Calculated properties

Compound  Symmetry  Method  Shortest O–neighbor distance in the first coordination shell [Å]  Longest center-to-vertex distance in the O coordination polyhedron [Å]
SrMgO4  C2  HSE  1.475  1.475
ZrTi2GeO8  Cm  r²SCAN  1.866  2.436